With r2SCAN, we obtain for PbSi4C in Imm2 (-3.6% uniaxial strain along [010], other dimensions held) a DOS near EF (about ±0.2 eV) of 0.244 states/eV per atom and a uniaxial tensile stress (negative in compression) of -6.851 GPa.
Calculations on tetragonal BaGa3Al4 in P4/mmm, no. 123 with HSE06 yield a DOS near EF (about ±0.2 eV) of 0.197 states/eV per atom.
With PBEsol, we obtain for Si5C in P3m1 (at 6 GPa) a DOS near EF (about ±0.2 eV) of 0.171 states/eV per atom.
Calculations on cubic W3Co in Pm-3n, no. 223 (lattice parameters set to V3Co values) with r2SCAN yield a DOS near EF (about ±0.2 eV) of 0.818 states/eV per atom and a spin polarization near the Fermi level of -24.38 %.
Calculations on tetragonal WMo2 in P4/nmm, no. 129 (lattice parameters set to TaMo2 values) with OFR2 yield a DOS near EF (about ±0.2 eV) of 0.556 states/eV per atom.
With r2SCAN, we obtain for orthorhombic HfTi2AlC4 in Pmmm, no. 47 (lattice parameters set to HfZr2AlC4 values) a DOS near EF (about ±0.2 eV) of 0.367 states/eV per atom.
With r²SCAN+SOC, we obtain for rhombohedral V2RhC in R3m, no. 160 a DOS near EF (about ±0.2 eV) of 0.673 states/eV per atom and a Fermi-surface average of vF of 2.841 10⁵ m/s.
Calculations on ZrTa2MoB4 in Pmm2 with rev-vdW-DF2 yield a DOS near EF (about ±0.2 eV) of 0.214 states/eV per atom.
Calculations on trigonal Si2GeSn in P3m1, no. 156 (-3% biaxial strain parallel to (10-10)) with PBEsol yield a DOS near EF (about ±0.2 eV) of 0.165 states/eV per atom, a Fermi-surface average of vF of 4.516 10⁵ m/s, a Drude ħω_p (rms average over x, y and z) of 2.020 eV, a bulk resistivity × MFP, directional mean of 58.43 10⁻¹⁶ Ω m², a strain-induced change in total energy of 19.63 meV atom⁻¹ and a direction-averaged in-plane stress σip (positive for tension) of -4.509 GPa.
With r²SCAN+SOC, we obtain for orthorhombic NbP in Cmcm, no. 63 a DOS near EF (about ±0.2 eV) of 0.484 states/eV per atom and a Fermi-surface average of vF of 4.772 10⁵ m/s.
With PBEsol, we obtain for orthorhombic GdPdZn2Al in Imm2, no. 44 a DOS near EF (about ±0.2 eV) of 0.597 states/eV per atom, a spin polarization near the Fermi level of -7.93 %, a modulus of rigidity (Hill average) of 22.31 GPa, a modulus of elasticity (Hill average) of 61.98 GPa, a maximum local spin moment of 6.959 μ_B and a Poisson's ratio (Voigt–Reuss–Hill average) of 0.389.
Calculations on D03-ordered Fe3Al with HSE06 yield a DOS near EF (about ±0.2 eV) of 0.531 states/eV per atom, a spin polarization near the Fermi level of -57.19 % and a maximum local spin moment of 3.114 μ_B. When it is measured, the ordered moment is 1.46 μB (for Fe, Fe II site, average).
Calculations on monoclinic GeSSe in P21/m, no. 11 with rev-vdW-DF2 yield a DOS near EF (about ±0.2 eV) of 0.148 states/eV per atom, a modulus of rigidity (Hill average) of 20.54 GPa, a modulus of elasticity (Hill average) of 52.07 GPa and a Poisson's ratio (Voigt–Reuss–Hill average) of 0.268.
With r2SCAN, we obtain for trigonal Al3AsSb2 in P-3m1, no. 164 a DOS near EF (about ±0.2 eV) of 0.377 states/eV per atom.
With vdW-DF2, we obtain for tetragonal MgLu2Zn in P4/mmm, no. 123 (lattice parameters set to MgLa2Zn values) a DOS near EF (about ±0.2 eV) of 1.096 states/eV per atom and a Fermi-surface average of vF of 3.075 10⁵ m/s.
With LAK, we obtain for tetragonal La2CuZnAl6 in P4mm, no. 99 (remark: doubtful) a DOS near EF (about ±0.2 eV) of 0.238 states/eV per atom.
Calculations on CsCl-type RhMg in Pm-3m, no. 221 with optB88-vdW (remark: doubtful: the average over energy may be far from the value at the Fermi level itself, and can even change the other way) yield a DOS near EF (about ±0.2 eV) of 0.664 states/eV per atom.
With WC, we obtain for orthorhombic ScPdZn in Cmcm, no. 63 a DOS near EF (about ±0.2 eV) of 0.586 states/eV per atom.
With optB86b-vdW, we obtain for cubic Rh7Co in Fm-3m, no. 225 (remark: not the ground state) a DOS near EF (about ±0.2 eV) of 1.395 states/eV per atom, a spin polarization near the Fermi level of 3.45 % and a maximum local spin moment of 1.881 μ_B.
With PBEsol, we obtain for Ca2Pt3Ag in R-3m a DOS near EF (about ±0.2 eV) of 0.570 states/eV per atom, a modulus of rigidity (Hill average) of 55.87 GPa, a modulus of elasticity (Hill average) of 146.3 GPa, a c11 of 225.8 GPa, a c12 of 91.33 GPa and a c13 of 78.58 GPa.
With PBEsol, we obtain for CdY2Ag in P4/mmm (-1.2% biaxial strain in the (001) plane) a DOS near EF (about ±0.2 eV) of 1.010 states/eV per atom, a Fermi-surface average of vF of 2.813 10⁵ m/s, a strain-induced change in total energy of 1.795 meV atom⁻¹ and a direction-averaged in-plane stress σip (positive for tension) of -0.596 GPa.
With vdW-DF-cx, we obtain for tetragonal Ir3In in I4/mmm, no. 139 a DOS near EF (about ±0.2 eV) of 0.634 states/eV per atom and a Fermi-surface average of vF of 2.610 10⁵ m/s.
Calculations on Ba2CrO4 in I4/mmm with r2SCAN yield a DOS near EF (about ±0.2 eV) of 0.495 states/eV per atom, a spin polarization near the Fermi level of 100 %, a modulus of rigidity (Hill average) of 40.66 GPa, a modulus of elasticity (Hill average) of 106.5 GPa, a c11 of 122.2 GPa and a c12 of 91.58 GPa.
Calculations on TiNbMo6 in P4/mmm with SCAN yield a DOS near EF (about ±0.2 eV) of 0.582 states/eV per atom.